| Crystal | Space group | Case | Method | Result |
|---|---|---|---|---|
| RhCo$_3$ | P-6m2 | - | revPBE | density of states within about 0.2 eV of the Fermi energy 1.013 states/eV per atom; average Fermi velocity 3.227 10⁵ m/s; electron spin polarization in an energy window around E$_F$ -47.49 %; largest atomic spin magnetic moment 1.791 μ_B |
| Au$_2$Bi$_2$PNCl$_2$ | R3m | pressure: 1.5 GPa | GGA-PBE | density of states within about 0.2 eV of the Fermi energy 0.312 states/eV per atom |